Calculated properties

DFT (r2SCAN) gives intermetallic BaCa2Y in P4/mmm a net magnetic moment of 0.0 μB/atom.

hybrid DFT (HSE06) gives Rb2CeAg2Te4 in C2/m a theoretical band gap of 0.7 eV.

DFT (r2SCAN) predicts that intermetallic ScZr5Ru4 in P4/mmm has a nearest neighbours (Zr–Ru) of 2.82 Å and a nearest neighbours (Sc–Zr) of 3.22 Å.

hybrid DFT (HSE06) predicts that K3AuI2 (potassium gold iodide) in Immm has a theoretical band gap of 4.0 eV.

DFT (r2SCAN) predicts that intermetallic Mg5Ag2Ga2 in C2/m has a colour CIELAB (L*) of 88, a colour CIELAB (a*) of -2, a colour CIELAB (b*) of -3 and a colour CIELAB (C*) of 3.

DFT (r2SCAN) gives HfZrNi in Fddd a states at the Fermi level of 1.00 per eV per atom.

DFT (r2SCAN) predicts that intermetallic TaNb in Fd-3m has a wavelength (dip in reflectance) of 590 nm and a reflectance (dip in reflectance) of 43 %.

DFT (r2SCAN) predicts that Yb2RhOsO6 (ytterbium rhodium osmium oxide) in C2/m has a mean Bader basin volume (Yb) of 13.2 Å³, a mean Bader basin volume (Rh) of 12.2 Å³, a mean Bader basin volume (Os) of 11.6 Å³ and a mean Bader basin volume (O) of 11.1 Å³.

DFT (r2SCAN) gives intermetallic Sr3Ga2Al3 in P63/mmc a unscreened plasma energy of free electrons of 3.10 eV, a least unscreened plasma energy over polarisations of 2.81 eV, a lowest plasmon of 12.03 eV, a sunlight absorbed by an opaque piece of 45 %, a daylight through a 10 nm film of 23 % and a width of hyperbolic range of 0.00 eV.

DFT (r2SCAN) predicts that Zr2Ni3As3 in Pnma has a mean Bader basin volume (Zr) of 14.0 Å³, a mean Bader basin volume (Ni) of 12.1 Å³ and a mean Bader basin volume (As) of 19.5 Å³.

DFT (r2SCAN) predicts that Hf2Rh5Au in Pbam has a volume of 15 Å³/atom.

DFT (r2SCAN) gives the 197Au Mössbauer spectrum of L21 Au2MnIn a quadrupole splitting (Au) of 0.00 mm/s.

DFT (r2SCAN) gives CaAu11Ga in C2/m a quadrupole coupling size (Ga) of 40.4 MHz and a highest NQR line (Ga) of 20.4 MHz.

r2SCAN+U predicts that Sr3Fe2IrO9 (strontium iron iridium oxide) in C2/m has a formation energy of -2.2 eV/atom.

DFT (r2SCAN) gives CmAsS in P21/m a nearest neighbours (As–As) of 2.54 Å and a nearest neighbours (Cm–S) of 2.84 Å.

r2SCAN+rVV10 predicts that AgMgIn2Te4 (silver magnesium indium telluride) in Fmm2 has a reflectance (450 nm) of 27 %, a reflectance (550 nm) of 26 %, a reflectance (633 nm) of 25 % and a reflectance (650 nm) of 25 %.